Calculated properties

| Compound | Space group | Case | Functional | Remark | Result |
|---|---|---|---|---|---|
| HfF<sub>4</sub> surface with (100) orientation | - | reaction Hf(CH3COO)3* + F* + CH3COOH(g) → Hf(CH3COO)4* + HF(g) at a top Hf atom (originally bonded to 6 F), surface unit cell of 1.52 nm² | rev-vdW-DF2//r2SCAN+rVV10 | not checked against measurements; a state may be metastable | reaction energy of the ligand's uptake 0.96 eV |
| amorphous Ga<sub>2</sub>O<sub>3</sub> (a-Ga<sub>2</sub>O<sub>3</sub>) | - | Ga atom (bonded to 4 O; to 5 O without the defect; 2.38 Å from the defect) at an O vacancy (charge +2; the missing O was bonded to 3 Ga; nearest metals Ga at 1.9 Å, Ga at 2.4 Å, Ga at 2.7 Å, Ga at 3.0 Å and Ga at 3.2 Å) | LAK on r2SCAN geometries | such values missed their lab check; a learned potential made the glass | quadrupole coupling C_Q of ⁷¹Ga -13.8 MHz |
| decomposition of surface-bound HCOOH to surface-bound HCOO and H on Ru(10-15) with 5.9 coadsorbed C<sub>2</sub>H<sub>5</sub> per nm² | - | 1.35 nm² surface supercell | optB88-vdW//rev-vdW-DF2 | the same calculation in rev-vdW-DF2 missed its lab check on clean surfaces' barriers; the layer has a lower arrangement that the search missed; the layer rearranges into a higher form than its reference, and a lower one may exist; the search may have missed a lower arrangement of the layer; any barrier to entering the layer is left out | energy of the transition state relative to the gas-phase reactant -0.24 eV |
| gas-phase dissociative ionization e⁻ + CoCp(PF3) → CoCp⁺ + PF3 + 2 e⁻ | - | - | ωB97M-V//ωB97X-D3(BJ) | not checked against measurements | thermochemical threshold energy at 0 K 8.40 eV |
| amorphous multicomponent oxide with In, Ga and Zn cations in a mole ratio of 3:1:2 | - | O atom (bonded to 2 In, 1 Ga and 1 Zn; to 1 In, 1 Ga and 1 Zn without the defect; 3.19 Å from the defect) at interstitial H (charge +1; as a hydroxyl; nearest metals Ga at 2.3 Å, In at 2.7 Å, In at 2.7 Å, In at 2.9 Å and In at 2.9 Å) | LAK on r2SCAN geometries | such values missed their lab check; a learned potential made the glass; includes a lasting rearrangement of the glass | quadrupole coupling C_Q of ¹⁷O 4.24 MHz |
| NiSi (nickel monosilicide) | Pnma | randomly distributed substitutional Nb on Ni sites, 12% of Ni sites, equivalent to 6.2 per 100 total lattice sites | PBEsol | a cell changed shape, which a film might not allow; not fully relaxed | shortest distance from Nb to the nearest Nb 2.57 Å; shortest distance from Nb to the nearest Ni 2.52 Å; shortest distance from Nb to the nearest Si 2.42 Å; shortest distance from Ni to the nearest Ni 2.44 Å; shortest distance from Ni to the nearest Si 2.17 Å; shortest distance from Si to the nearest Si 2.41 Å |
| non-crystalline Si<sub>2</sub>N<sub>2</sub>O | - | reaction Si-N + HCl → Si-Cl + H-N of one molecule with one Si-N bond, single site selected for a low product, r(Si–N) = 1.87 Å, 1 O + 3 N on the attacked Si, 3 Si on the leaving N, angles to the bond 89°/153° | rev-vdW-DF2 on r2SCAN+rVV10 geometries | the same calculation in r2SCAN+rVV10 missed its lab check on reaction energies; a learned potential made the glass | reaction energy (from the free gas and the empty glass, negative if favourable) -1.03 eV |
| gas-phase conversion of Al(CH<sub>3</sub>)<sub>3</sub> to Al(SiCl<sub>3</sub>)(CH<sub>3</sub>)<sub>2</sub> via silylation by Si<sub>2</sub>Cl<sub>6</sub> with release of SiCl<sub>3</sub>CH<sub>3</sub> | - | - | ωB97M-V//ωB97X-D3(BJ) | - | Eckart tunneling factor at the highest transition state (100 °C) 1; Eckart tunneling factor at the highest transition state (200 °C) 1; Eckart tunneling factor at the highest transition state (300 °C) 1; Eckart tunneling factor at the highest transition state (400 °C) 1 |